| crystal | case | functional | remark | result |
|---|---|---|---|---|
| clean (110) surface of molybdenum | surface Mo atom (bonded to 10 Mo, and to C of the adsorbate; level with the adsorbate-free surface's top heavy atom) beside intact adsorbed CO2, adsorbed at a surface density of 0.89 × 10¹⁴ per cm² | RPBE ΔSCF on r2SCAN+rVV10 geometries | at best metastable, as a reacted form is lower | core-level Mo 3d5/2 binding energy (from the Fermi level, calibrated to one measured line) 227.60 eV; core-level Mo 3d5/2 binding-energy shift (relative to the substrate's own line) -0.29 eV |
| clean (111) surface of copper | Mo atom (in Cl3MoO; bonded to O and 3 Cl, and to 3 Cu of the surface) of reacted MoOCl4 (split into Cl3MoO (on Cu) and Cl (on Cu)), adsorbed at a surface density of 1.14 × 10¹⁴ per cm² | PBEsol ΔSCF on r2SCAN+rVV10 geometries | its lab check passed, but had no case like this; its calibration, in a metal, may not carry over; other products may be lower; less sure for a transition metal in a compound | core-level Mo 3d5/2 binding energy (from the Fermi level, calibrated to one measured line) 228.93 eV |
| silanol-terminated SiO2 (α-cristobalite, (101) face) with 4.9 single ≡Si–OH sites per nm² | Mo atom (in Cl2H2MoNO; bonded to O, N and 2 Cl, and to O of the surface) of the adsorbed product of the step O-MoOCl3* + NH3 → O-MoOCl2(NH2)* + HCl (earlier: MoOCl4 binds at O-H and loses Cl as HCl), adsorbed at a surface density of 0.61 × 10¹⁴ per cm² | HSE06 ΔSCF on r2SCAN+rVV10 geometries | its lab check passed, but had no case like this; its calibration, in a metal, may not carry over; the product may have lower forms; less sure, as electrons probably drifted into a level that the hole pulls down; functionals disagree widely; less sure for a transition metal in a compound | core-level Mo 3d5/2 binding energy (from the vacuum level of the adsorbate-free surface, calibrated to one measured line) 239.56 eV |